Cs3NbAl2C3 in #189, (10-10) slab, 5.4 Å film by PET-OMat-S (machine-learned potential) -> E_surf 0.38 J m⁻²
Cu3Pt in #221, (111) slab, 6.5 Å film by RPBE (remark: doubtful: it includes the strain energy of another functional's geometry) -> E_surf 1.16 J m⁻²
CaCdS2O8 in #38, (010) slab, 10.4 Å film by PET-OMAD-S (machine-learned potential) -> E_surf 0.24 J m⁻²
Zn4SSeTe2 in #156, (11-20) slab, 8.2 Å film by PBEsol -> E_surf 0.25 J m⁻²
Te (tellurium) in #221, (001) slab, 19.2 Å film by LDA (remark: doubtful: it includes the strain energy of another functional's geometry) -> E_surf 0.30 J m⁻²
Al2Cu in #164, (10-10) slab, 4.9 Å film by PBE (remark: doubtful: it includes the strain energy of another functional's geometry) -> E_surf 1.03 J m⁻²
zinc blende ZnS, (110) slab, 11.4 Å film by PBEsol -> E_surf 0.53 J m⁻²
ordered Hf0.5Ti0.5O2 in #12, (100) slab, 15.4 Å film by PBEsol (remark: doubtful: it includes the strain energy of another functional's geometry) -> E_surf 1.09 J m⁻²
rock salt lead(II) telluride in #225, (001) slab, 6.4 Å film by vdW-DF-cx (remark: doubtful: it includes the strain energy of another functional's geometry) -> E_surf 0.31 J m⁻²
MgPb in #51, (100) slab, 10.7 Å film by r2SCAN+rVV10 (remark: doubtful: it includes the strain energy of another functional's geometry) -> E_surf 0.49 J m⁻²
ordered PbS0.5Te0.5 in #12, (010) slab, 11.0 Å film by PBE (remark: doubtful: it includes the strain energy of another functional's geometry) -> E_surf 0.29 J m⁻²
PbSnSeTe in #160, (11-20) slab, 8.8 Å film by SCAN (remark: doubtful: it includes the strain energy of another functional's geometry) -> E_surf 0.25 J m⁻²
ordered Si1.5Ge0.5C in #156, (11-20) slab, 9.8 Å film by PBEsol -> E_surf 0.84 J m⁻²
MgZnO2 in P3m1, (11-20) surface, 9.8 Å film by rigid-ion Morse (force field) -> E_surf 1.27 J m⁻²
Ga4AlPAs4 in #119, (100) slab, 8.0 Å film by MACE-MPA-0 (machine-learned potential) -> E_surf 0.60 J m⁻²
ReRu3 in #194, (0001) slab, 8.6 Å film by PBE (remark: doubtful: it includes the strain energy of another functional's geometry) -> E_surf 2.75 J m⁻²
nickeline (nickel monoarsenide) in #194, (10-10) slab, 6.3 Å film by PET-OMAD-S (machine-learned potential) -> E_surf 0.92 J m⁻²
beta-Mn2V2O7 in C2/m, (110) surface, 15.3 Å film by MACE-MPA-0 (machine-learned potential) -> E_surf 0.47 J m⁻²
CoPd in R-3m, (11-20) surface, 7.9 Å film by PBEsol -> E_surf 2.07 J m⁻²
tetragonal zirconium oxide, (100) slab, 7.2 Å film by rigid-ion Morse (force field) (remark: doubtful) -> E_surf 2.43 J m⁻² [lab value: ZrO2 (tetragonal, P42/nmc): mean surface energy 0.9 J/m² (powder, nanostructure, surface enthalpy, nanocrystalline, area from XRD crystallite size, oxide melt solution calorimetry)]
MgS2 in #166, (11-20) slab, 4.0 Å film by r2SCAN -> E_surf 0.53 J m⁻²
ZrTiO4 in C2, (100) surface, 7.3 Å film by SevenNet-l3i5+D3(BJ) (machine-learned potential) -> E_surf 1.09 J m⁻²
FeNi2 in #10, (001) slab, 18.1 Å film by r2SCAN (remark: doubtful: it includes the strain energy of another functional's geometry) -> E_surf 2.29 J m⁻²
Al2CS in R3m, (11-20) surface, 8.5 Å film by PBE (remark: doubtful: it includes the strain energy of another functional's geometry) -> E_surf 1.03 J m⁻²
Cs2GeI6 in #225, (111) slab, 6.5 Å film by r2SCAN (remark: doubtful: it includes the strain energy of another functional's geometry) -> E_surf 0.07 J m⁻²
ordered Sc0.6Al0.4N in #12, (100) slab, 8.8 Å film by PBE (remark: doubtful: it includes the strain energy of another functional's geometry) -> E_surf 3.27 J m⁻²
InTe (indium(II) telluride) in #12, (110) slab, 16.6 Å film by LDA (VWN) (remark: doubtful: it includes the strain energy of another functional's geometry) -> E_surf 0.39 J m⁻²
γ-phosphorus(V) nitride in #44, (100) slab, 6.5 Å film by PBEsol -> E_surf 3.66 J m⁻²
CoNiGeSi in #31, (010) slab, 15.8 Å film by r2SCAN (remark: doubtful: it includes the strain energy of another functional's geometry) -> E_surf 2.35 J m⁻²
zinc-blende CdTe in F-43m, (110) surface, 11.4 Å film by Stillinger-Weber (force field) -> E_surf 0.55 J m⁻²
YSc4N5 in #12, (100) slab, 9.3 Å film by PBEsol -> E_surf 3.05 J m⁻²
PbSbO2Cl in Cmcm, (100) surface, 8.5 Å film by PET-OMat-S (machine-learned potential) -> E_surf 0.53 J m⁻²